{"formula": "ZrSiO4", "sg": "I41/amd", "case": "Al on Si's site next to Al on Si's site, charge -1, spin 1/2, about Cs symmetry, nucleus: O with 1 Si at 1.63 Å and 2 Zr at 2.13 to 2.32 Å, 2.79 Å from the atom with the most spin, mean of 2 alike", "xc": "HSE06", "remark": "this charge is never the stable one", "oxygen-17 hyperfine interaction tensor eigenvalue closest to zero [MHz]": 0.27, "¹⁷O A-tensor eigenvalue of intermediate magnitude [MHz]": 0.41, "principal component of A(¹⁷O) with the largest absolute value [MHz]": -15.6, "core contribution to the ¹⁷O Fermi contact term [MHz]": 4.20}
{"formula": "amorphous InGaZnO4 (cooled at 3 K/ps)", "case": "O atom (bonded to 3 In and 1 Ga; 3.73 Å from the defect) at interstitial H (charge -1; as a hydroxyl; nearest metals Ga at 2.4 Å, Zn at 2.4 Å, In at 2.5 Å, In at 2.8 Å and Ga at 3.3 Å)", "xc": "r²SCAN", "remark": "not checked against measurements; a learned potential made the glass; it may ionize in a larger cell; metals trap two of the electrons, and in HSE06 such forms are almost never as stable as charge +1; includes a lasting rearrangement of the glass; without the cell's charged background, about 0.2 eV higher per unit of positive charge; with the core hole its sign may differ", "ΔE_B(O 1s, initial state) with respect to the pristine-film O average [eV]": -0.23, "ΔE_B(O 1s, initial state) with respect to the same site in the defect-free cell [eV]": -0.27}
{"formula": "gas-phase reaction SiCl(CH3)2(NH2) + NH3 → SiCl(CH3)(NH2)2 + CH4", "xc": "PBE0-D3(BJ)//ωB97X-D3(BJ)", "remark": "the same calculation in ωB97M-V missed its lab check on activation energies", "enthalpy of the singlet transition state relative to the separated reactants at 298 K [kJ mol⁻¹]": 159.0}
{"formula": "aqueous cleavage of the Ge-Si bond of GeH2-Si on an edge of a ten-atom cage cut from silicon and capped with H, as on a (100) face, with Si elsewhere (a cluster model of SiGe) by OH⁻", "case": "with 3 extra water molecules treated explicitly, 1 mol L⁻¹ etchant, direct pathway involving no adduct", "xc": "r2SCAN-D4/SMD//B3LYP-D4", "remark": "this method missed its lab check; no saddle was found, so a constrained structure stands in for it", "ΔG‡(TS1) from separated reactants for Ge–O formation, Ge–Si cleavage and H transfer at 25 °C [kJ mol⁻¹]": 103.2}
{"formula": "wurtzite AlN", "sg": "P63mc", "case": "Zr on Al's site next to a vacancy of Al, charge -1, spin 1/2, about C1 symmetry", "xc": "DD-PBE0 on HSE06 geometries", "net unpaired spin on all aluminum atoms combined [electrons]": 0.01, "net unpaired spin on all nitrogen atoms combined [electrons]": 0.99, "net unpaired spin on all zirconium atoms combined [electrons]": 0.00}
{"formula": "AlN, layered hexagonal, buckling suppressed by constraint, cation-site dopants Be (16.7%) and Ti (16.7%)", "case": "σ = 0, single SQS configuration, Al32Be8Ti8N48", "xc": "r2SCAN+rVV10", "average QTAIM atomic charge of Al [e]": 2.52, "average QTAIM atomic charge of Be [e]": 1.75, "average QTAIM atomic charge of Ti [e]": 2.05, "average QTAIM atomic charge of N [e]": -2.32}
{"formula": "HfO2:Gd (Pca2₁, 12.5% cation-site substitution, 3.12% of O sites vacant for charge balance)", "case": "ε_xx = ε_yy = -2% referred to the polar phase's (001) plane, this phase's own lowest-energy orientation, one SQS realization, Hf28Gd4O62", "xc": "r2SCAN+rVV10", "remark": "not checked against measurements", "shortest lattice parameter of the pseudocubic cell [Å]": 4.964, "second-longest pseudocubic lattice parameter [Å]": 5.151, "largest of the three pseudocubic cell lengths [Å]": 5.294}
{"formula": "vanadium(III) nitride", "sg": "Fm-3m", "case": "tensile loading in the [111] direction, uniaxial stress state", "xc": "r²SCAN", "remark": "in r2SCAN the structure is unstable, or nearly so, even before it's strained", "strain energy at 15% tensile strain [meV per atom]": 176.2, "strain energy at 17.5% tensile strain [meV per atom]": 234.3, "strain energy at 20% tensile strain [meV per atom]": 301.6, "strain energy at 22.5% tensile strain [meV per atom]": 378.1, "strain energy at 25% tensile strain [meV per atom]": 463.3, "strain energy at 27.5% tensile strain [meV per atom]": 556.1}